Relaxed structures from a DFT study of SiH3SiH2 adsorbed on Mo(321) precovered with 6.3 I per nm²

They can include metastable forms and reference structures, such as a clean host or a free molecule. Learned potentials proposed many of the starting structures, and made any amorphous part.

A slab (H5I7Mo66Si2), relaxed in rev-vdW-DF2 with the first 30 atoms held:
80
Lattice="9.9571 0 0 -1.9914 11.1768 0 0 0 25" pbc="T T F"
Mo 0 0 6
Mo 7.966 1.863 6
Mo 5.974 3.726 6
Mo 3.983 5.588 6
Mo 1.991 7.451 6
Mo 0 9.314 6
Mo 2.987 0.532 6.841
Mo 0.996 2.395 6.841
Mo 8.961 4.258 6.841
Mo 6.97 6.121 6.841
Mo 4.978 7.983 6.841
Mo 2.987 9.846 6.841
Mo 5.974 1.065 7.683
Mo 3.983 2.927 7.683
Mo 1.991 4.79 7.683
Mo 0 6.653 7.683
Mo 7.966 8.516 7.683
Mo 5.974 10.379 7.683
Mo 8.961 1.597 8.525
Mo 6.97 3.46 8.525
Mo 4.978 5.322 8.525
Mo 2.987 7.185 8.525
Mo 0.996 9.048 8.525
Mo -0.996 10.911 8.525
Mo 3.983 0.266 9.366
Mo 1.991 2.129 9.366
Mo 0 3.992 9.366
Mo 7.966 5.854 9.366
Mo 5.974 7.717 9.366
Mo 3.983 9.58 9.366
Mo 6.986 0.807 10.226
Mo 4.987 2.661 10.212
Mo 3.019 4.523 10.222
Mo 1.031 6.375 10.218
Mo -0.982 8.242 10.202
Mo 6.99 10.118 10.195
Mo 7.99 3.167 11.032
Mo 4.038 6.904 11.049
Mo 2.036 8.766 11.04
Mo 0.045 1.304 11.056
Mo 6.023 5.028 11.083
Mo 0.042 10.627 11.077
Mo 4.973 0.009 11.912
Mo 3.007 1.858 11.917
Mo 1.015 3.694 11.882
Mo -0.982 5.568 11.904
Mo 6.995 7.449 11.886
Mo 5.009 9.305 11.86
Mo 7.964 0.48 12.727
Mo 2.017 6.069 12.714
Mo 0.025 7.925 12.707
Mo 7.986 9.813 12.726
Mo 6.017 2.359 12.818
Mo 4.054 4.213 12.759
Mo 2.983 8.493 13.435
Mo 9.025 2.902 13.461
Mo 7.059 4.832 13.493
Mo 4.959 6.694 13.492
Mo 1.027 10.425 13.499
Mo 0.943 1.014 13.583
Mo 1.99 3.47 14.316
Mo -0.022 5.37 14.282
Mo 7.907 7.264 14.281
Mo 5.842 9.017 14.319
Mo 4.006 10.879 14.296
Mo 3.813 1.54 14.392
H 8.793 3.077 15.316
I 1.193 7.712 15.463
I 3.94 5.088 15.603
I 8.11 9.946 15.593
I 6.214 2.136 15.673
Si 0.206 2.263 15.699
H 1.156 3.626 15.987
I 7.975 5.624 16.524
I 4.519 9.431 16.745
I 3.126 0.462 16.869
Si -0.287 1.961 17.996
H 8.349 2.587 18.31
H 9.606 0.514 18.352
H 0.779 2.639 18.791

A slab (H5I7Mo66Si2), relaxed in rev-vdW-DF2 with the first 30 atoms held:
80
Lattice="9.9571 0 0 -1.9914 11.1768 0 0 0 25" pbc="T T F"
Mo 0 0 6
Mo 7.966 1.863 6
Mo 5.974 3.726 6
Mo 3.983 5.588 6
Mo 1.991 7.451 6
Mo 0 9.314 6
Mo 2.987 0.532 6.841
Mo 0.996 2.395 6.841
Mo 8.961 4.258 6.841
Mo 6.97 6.121 6.841
Mo 4.978 7.983 6.841
Mo 2.987 9.846 6.841
Mo 5.974 1.065 7.683
Mo 3.983 2.927 7.683
Mo 1.991 4.79 7.683
Mo 0 6.653 7.683
Mo 7.966 8.516 7.683
Mo 5.974 10.379 7.683
Mo 8.961 1.597 8.525
Mo 6.97 3.46 8.525
Mo 4.978 5.322 8.525
Mo 2.987 7.185 8.525
Mo 0.996 9.048 8.525
Mo -0.996 10.911 8.525
Mo 3.983 0.266 9.366
Mo 1.991 2.129 9.366
Mo 0 3.992 9.366
Mo 7.966 5.854 9.366
Mo 5.974 7.717 9.366
Mo 3.983 9.58 9.366
Mo 6.984 0.793 10.232
Mo 4.997 2.646 10.197
Mo 3.002 4.532 10.202
Mo 1.009 6.391 10.211
Mo -0.965 8.248 10.243
Mo 6.994 10.093 10.225
Mo 0.032 1.305 11.041
Mo 7.997 3.18 11.023
Mo 6.024 5.031 11.044
Mo 4.022 6.915 11.032
Mo 2.032 8.771 11.091
Mo 0.038 10.619 11.073
Mo 4.983 0.006 11.903
Mo 3.008 1.852 11.878
Mo 1.027 3.72 11.876
Mo -0.956 5.571 11.891
Mo 6.972 7.416 11.914
Mo 5 9.306 11.908
Mo 4.063 4.254 12.637
Mo 7.996 0.491 12.722
Mo 6.009 2.34 12.767
Mo 2.026 6.098 12.75
Mo 0.026 7.919 12.79
Mo 7.954 9.8 12.795
Mo 1.022 1.044 13.484
Mo 9.003 2.955 13.473
Mo 6.94 4.704 13.493
Mo 5.041 6.64 13.466
Mo 3.03 8.537 13.467
Mo 0.982 10.391 13.579
Mo 2.064 3.487 14.229
Mo 3.887 1.732 14.297
Mo 7.936 6.987 14.342
Mo 5.892 9.127 14.347
Mo 3.985 10.827 14.334
Mo -0.125 5.278 14.382
H 0.486 0.781 15.264
H 8.695 2.428 15.27
I -0.78 9.136 15.5
I 2.279 6.021 15.578
Si 0.328 2.371 15.662
I 5.825 3.244 15.66
I 5.668 7.114 16.249
I 2.009 11.113 16.432
I 5.778 10.898 16.539
I 8.841 5.426 16.974
Si 0.314 2.104 18.001
H 0.909 0.761 18.294
H 8.912 2.176 18.615
H 1.193 3.153 18.6

A slab (H5I7Mo66Si2), relaxed in rev-vdW-DF2 with the first 30 atoms held:
80
Lattice="9.9571 0 0 -1.9914 11.1768 0 0 0 25" pbc="T T F"
Mo 0 0 6
Mo 7.966 1.863 6
Mo 5.974 3.726 6
Mo 3.983 5.588 6
Mo 1.991 7.451 6
Mo 0 9.314 6
Mo 2.987 0.532 6.841
Mo 0.996 2.395 6.841
Mo 8.961 4.258 6.841
Mo 6.97 6.121 6.841
Mo 4.978 7.983 6.841
Mo 2.987 9.846 6.841
Mo 5.974 1.065 7.683
Mo 3.983 2.927 7.683
Mo 1.991 4.79 7.683
Mo 0 6.653 7.683
Mo 7.966 8.516 7.683
Mo 5.974 10.379 7.683
Mo 8.961 1.597 8.525
Mo 6.97 3.46 8.525
Mo 4.978 5.322 8.525
Mo 2.987 7.185 8.525
Mo 0.996 9.048 8.525
Mo -0.996 10.911 8.525
Mo 3.983 0.266 9.366
Mo 1.991 2.129 9.366
Mo 0 3.992 9.366
Mo 7.966 5.854 9.366
Mo 5.974 7.717 9.366
Mo 3.983 9.58 9.366
Mo 6.989 0.809 10.226
Mo 4.995 2.668 10.217
Mo 3.004 4.535 10.206
Mo 1.012 6.375 10.226
Mo -0.969 8.237 10.226
Mo 6.984 10.107 10.202
Mo 8.004 3.194 11.018
Mo 2.044 8.76 11.048
Mo 0.037 1.304 11.069
Mo 6.02 5.04 11.065
Mo 4.029 6.912 11.066
Mo 0.032 10.623 11.051
Mo 5.004 0.003 11.858
Mo 2.996 1.829 11.855
Mo 1.036 3.698 11.896
Mo -0.963 5.584 11.921
Mo 6.975 7.437 11.911
Mo 4.999 9.327 11.899
Mo 7.978 0.524 12.723
Mo 4.046 4.217 12.717
Mo 7.949 9.794 12.744
Mo 6.008 2.335 12.758
Mo 2.043 6.081 12.759
Mo 0.004 7.913 12.753
Mo 0.998 10.344 13.431
Mo 8.957 2.945 13.471
Mo 6.989 4.777 13.479
Mo 5.057 6.718 13.508
Mo 2.981 8.587 13.482
Mo 1.008 1.048 13.609
Mo 1.962 3.404 14.249
Mo 3.96 1.581 14.255
Mo 5.916 9.16 14.299
Mo 0.022 5.325 14.384
Mo 7.987 7.139 14.406
Mo 3.892 10.896 14.365
H 8.574 2.933 15.32
I -0.864 9.789 15.424
I 5.056 3.866 15.47
I 2.13 6.893 15.558
Si 0.107 2.292 15.678
H 0.928 3.932 15.719
I 5.677 7.339 16.335
I 5.818 11.072 16.42
I 4.21 0.232 16.706
I 8.847 5.85 16.892
Si 0.059 2.258 18.033
H 0.578 0.929 18.478
H 0.976 3.327 18.537
H 8.644 2.459 18.585

A slab (H5I7Mo66Si2), relaxed in rev-vdW-DF2 with the first 30 atoms held:
80
Lattice="9.9571 0 0 -1.9914 11.1768 0 0 0 25" pbc="T T F"
Mo 0 0 6
Mo 7.966 1.863 6
Mo 5.974 3.726 6
Mo 3.983 5.588 6
Mo 1.991 7.451 6
Mo 0 9.314 6
Mo 2.987 0.532 6.841
Mo 0.996 2.395 6.841
Mo 8.961 4.258 6.841
Mo 6.97 6.121 6.841
Mo 4.978 7.983 6.841
Mo 2.987 9.846 6.841
Mo 5.974 1.065 7.683
Mo 3.983 2.927 7.683
Mo 1.991 4.79 7.683
Mo 0 6.653 7.683
Mo 7.966 8.516 7.683
Mo 5.974 10.379 7.683
Mo 8.961 1.597 8.525
Mo 6.97 3.46 8.525
Mo 4.978 5.322 8.525
Mo 2.987 7.185 8.525
Mo 0.996 9.048 8.525
Mo -0.996 10.911 8.525
Mo 3.983 0.266 9.366
Mo 1.991 2.129 9.366
Mo 0 3.992 9.366
Mo 7.966 5.854 9.366
Mo 5.974 7.717 9.366
Mo 3.983 9.58 9.366
Mo 6.987 0.799 10.223
Mo 4.988 2.654 10.196
Mo 2.995 4.525 10.223
Mo 1.013 6.386 10.217
Mo -0.966 8.24 10.226
Mo 6.981 10.112 10.195
Mo 4.006 6.921 11.022
Mo 0.039 10.641 11.049
Mo 0.037 1.314 11.069
Mo 8.004 3.176 11.056
Mo 6.013 5.018 11.056
Mo 2.035 8.778 11.072
Mo 6.984 7.445 11.83
Mo 3.003 1.857 11.92
Mo 1.007 3.721 11.88
Mo -0.988 5.552 11.907
Mo 5.017 9.31 11.895
Mo 2.999 11.171 11.892
Mo 7.981 0.466 12.734
Mo 5.952 2.349 12.726
Mo 3.989 4.252 12.697
Mo 0.063 7.931 12.708
Mo 7.97 9.786 12.721
Mo 2.051 6.076 12.761
Mo 5.03 6.665 13.436
Mo 1.006 1.059 13.486
Mo 6.989 4.79 13.516
Mo 3.031 8.558 13.508
Mo 1.027 10.443 13.536
Mo 8.927 2.892 13.568
Mo 3.976 1.711 14.347
Mo 1.942 3.411 14.313
Mo 0.034 5.327 14.345
Mo 7.961 7.095 14.329
Mo 5.978 9.016 14.377
Mo 4.022 10.804 14.375
H 4.725 5.798 15.036
I 6.736 2.76 15.429
I -1.091 9.437 15.386
I 1.975 7.007 15.608
Si 5.965 6.72 15.731
I 0.245 1.913 16.068
H -0.14 4.936 16.186
I 1.929 10.95 16.357
Si 8.554 5.918 16.506
I 3.522 3.572 16.613
I 5.468 10.249 16.815
H 5.546 6.415 17.138
H 7.779 4.874 17.26
H -0.808 6.785 17.586

A slab (H5I7Mo66Si2), relaxed in rev-vdW-DF2 with the first 30 atoms held:
80
Lattice="9.9571 0 0 -1.9914 11.1768 0 0 0 25" pbc="T T F"
Mo 0 0 6
Mo 7.966 1.863 6
Mo 5.974 3.726 6
Mo 3.983 5.588 6
Mo 1.991 7.451 6
Mo 0 9.314 6
Mo 2.987 0.532 6.841
Mo 0.996 2.395 6.841
Mo 8.961 4.258 6.841
Mo 6.97 6.121 6.841
Mo 4.978 7.983 6.841
Mo 2.987 9.846 6.841
Mo 5.974 1.065 7.683
Mo 3.983 2.927 7.683
Mo 1.991 4.79 7.683
Mo 0 6.653 7.683
Mo 7.966 8.516 7.683
Mo 5.974 10.379 7.683
Mo 8.961 1.597 8.525
Mo 6.97 3.46 8.525
Mo 4.978 5.322 8.525
Mo 2.987 7.185 8.525
Mo 0.996 9.048 8.525
Mo -0.996 10.911 8.525
Mo 3.983 0.266 9.366
Mo 1.991 2.129 9.366
Mo 0 3.992 9.366
Mo 7.966 5.854 9.366
Mo 5.974 7.717 9.366
Mo 3.983 9.58 9.366
Mo 6.984 0.793 10.231
Mo 4.997 2.646 10.197
Mo 3.003 4.532 10.202
Mo 1.009 6.391 10.211
Mo -0.965 8.249 10.243
Mo 6.994 10.094 10.225
Mo 0.033 1.305 11.041
Mo 7.997 3.179 11.023
Mo 6.025 5.03 11.044
Mo 4.022 6.915 11.032
Mo 2.032 8.771 11.091
Mo 0.038 10.619 11.073
Mo 4.983 0.006 11.903
Mo 3.008 1.853 11.878
Mo 1.026 3.719 11.876
Mo -0.955 5.571 11.891
Mo 6.972 7.416 11.914
Mo 5 9.306 11.908
Mo 4.063 4.254 12.637
Mo 7.995 0.491 12.722
Mo 2.026 6.098 12.749
Mo 6.01 2.34 12.767
Mo 0.026 7.918 12.791
Mo 7.954 9.8 12.795
Mo 1.021 1.044 13.484
Mo 9.003 2.954 13.473
Mo 6.94 4.704 13.493
Mo 5.041 6.639 13.465
Mo 3.03 8.537 13.467
Mo 0.982 10.391 13.578
Mo 2.064 3.488 14.229
Mo 3.886 1.732 14.297
Mo 7.936 6.986 14.341
Mo 5.892 9.127 14.348
Mo 3.984 10.827 14.335
Mo -0.125 5.278 14.383
H 0.488 0.784 15.266
H 8.697 2.431 15.273
I -0.779 9.135 15.499
I 2.277 6.021 15.578
Si 0.328 2.373 15.664
I 5.826 3.243 15.658
I 5.668 7.113 16.248
I 2.009 11.115 16.434
I 5.777 10.897 16.538
I 8.838 5.425 16.974
Si 0.302 2.106 18.003
H 0.886 0.76 18.304
H 8.897 2.188 18.606
H 1.184 3.15 18.606

A slab (H5I7Mo66Si2), relaxed in rev-vdW-DF2 with the first 30 atoms held:
80
Lattice="9.9571 0 0 -1.9914 11.1768 0 0 0 25" pbc="T T F"
Mo 0 0 6
Mo 7.966 1.863 6
Mo 5.974 3.726 6
Mo 3.983 5.588 6
Mo 1.991 7.451 6
Mo 0 9.314 6
Mo 2.987 0.532 6.841
Mo 0.996 2.395 6.841
Mo 8.961 4.258 6.841
Mo 6.97 6.121 6.841
Mo 4.978 7.983 6.841
Mo 2.987 9.846 6.841
Mo 5.974 1.065 7.683
Mo 3.983 2.927 7.683
Mo 1.991 4.79 7.683
Mo 0 6.653 7.683
Mo 7.966 8.516 7.683
Mo 5.974 10.379 7.683
Mo 8.961 1.597 8.525
Mo 6.97 3.46 8.525
Mo 4.978 5.322 8.525
Mo 2.987 7.185 8.525
Mo 0.996 9.048 8.525
Mo -0.996 10.911 8.525
Mo 3.983 0.266 9.366
Mo 1.991 2.129 9.366
Mo 0 3.992 9.366
Mo 7.966 5.854 9.366
Mo 5.974 7.717 9.366
Mo 3.983 9.58 9.366
Mo 6.98 0.789 10.22
Mo 4.996 2.653 10.204
Mo 3.004 4.528 10.219
Mo 1.007 6.393 10.212
Mo -0.968 8.251 10.242
Mo 6.989 10.091 10.211
Mo 0.034 1.294 11.028
Mo 7.994 3.19 11.002
Mo 6.013 5.044 11.046
Mo 4.011 6.916 11.051
Mo 2.029 8.767 11.093
Mo 0.041 10.63 11.072
Mo 3.006 1.849 11.875
Mo 1.024 3.722 11.852
Mo -0.96 5.586 11.899
Mo 6.965 7.416 11.904
Mo 4.999 9.304 11.917
Mo 2.998 11.174 11.89
Mo 8.004 0.518 12.702
Mo 6.044 2.345 12.729
Mo 4.045 4.21 12.679
Mo 2.016 6.076 12.777
Mo 0.018 7.927 12.78
Mo 7.96 9.803 12.767
Mo 8.993 2.942 13.41
Mo 1.028 1.061 13.515
Mo 6.949 4.716 13.489
Mo 5.029 6.672 13.481
Mo 3.028 8.527 13.503
Mo 0.969 10.369 13.589
Mo 4.018 1.648 14.317
Mo 1.952 3.463 14.315
Mo 5.969 9.155 14.35
Mo 3.992 10.885 14.299
Mo -0.097 5.285 14.395
Mo 7.898 6.995 14.366
H 8.609 2.166 15.024
H 0.608 0.703 15.269
I -1.068 9.268 15.484
I 5.818 3.321 15.642
I 2.381 5.852 15.585
Si -0.081 3.023 15.725
Si 2.056 1.445 15.847
H 3.731 1.262 16.076
I 2.381 9.48 16.14
I 5.615 7.172 16.27
I 5.738 11.037 16.53
I 8.876 5.803 16.977
H -0.44 2.591 17.112
H 1.766 0.934 17.224

A slab (I7Mo66), relaxed in rev-vdW-DF2 with the first 30 atoms held:
73
Lattice="9.9571 0 0 -1.9914 11.1768 0 0 0 25" pbc="T T F"
Mo 0 0 6
Mo 7.966 1.863 6
Mo 5.974 3.726 6
Mo 3.983 5.588 6
Mo 1.991 7.451 6
Mo 0 9.314 6
Mo 2.987 0.532 6.841
Mo 0.996 2.395 6.841
Mo 8.961 4.258 6.841
Mo 6.97 6.121 6.841
Mo 4.978 7.983 6.841
Mo 2.987 9.846 6.841
Mo 5.974 1.065 7.683
Mo 3.983 2.927 7.683
Mo 1.991 4.79 7.683
Mo 0 6.653 7.683
Mo 7.966 8.516 7.683
Mo 5.974 10.379 7.683
Mo 8.961 1.597 8.525
Mo 6.97 3.46 8.525
Mo 4.978 5.322 8.525
Mo 2.987 7.185 8.525
Mo 0.996 9.048 8.525
Mo -0.996 10.911 8.525
Mo 3.983 0.266 9.366
Mo 1.991 2.129 9.366
Mo 0 3.992 9.366
Mo 7.966 5.854 9.366
Mo 5.974 7.717 9.366
Mo 3.983 9.58 9.366
Mo 6.986 0.794 10.225
Mo 4.987 2.651 10.199
Mo 3.003 4.534 10.223
Mo 1.022 6.388 10.208
Mo -0.971 8.246 10.222
Mo 6.987 10.1 10.222
Mo 0.028 10.636 11.04
Mo 0.032 1.304 11.074
Mo 7.996 3.161 11.054
Mo 6.019 5.019 11.059
Mo 4.03 6.921 11.063
Mo 2.037 8.774 11.057
Mo 3 1.871 11.908
Mo 1.009 3.716 11.858
Mo -0.962 5.528 11.889
Mo 6.991 7.429 11.901
Mo 5.012 9.319 11.905
Mo 2.977 11.169 11.893
Mo 5.948 2.336 12.744
Mo 4.009 4.273 12.712
Mo 0.048 7.942 12.679
Mo 7.967 0.453 12.759
Mo 2.04 6.077 12.771
Mo 7.991 9.817 12.784
Mo 1.01 1.054 13.474
Mo 8.925 2.886 13.547
Mo 6.981 4.828 13.507
Mo 5.03 6.693 13.471
Mo 3.003 8.537 13.497
Mo 1.03 10.435 13.476
Mo 8.036 7.066 14.211
Mo 3.97 1.72 14.331
Mo 1.912 3.449 14.264
Mo -0.01 5.361 14.302
Mo 5.923 9.014 14.369
Mo 3.948 10.803 14.384
I 6.787 2.838 15.436
I 1.904 6.981 15.629
I -1.537 9.285 15.714
I 0.263 1.99 16.067
I 1.658 10.918 16.253
I 3.59 3.657 16.496
I 5.094 9.988 16.856
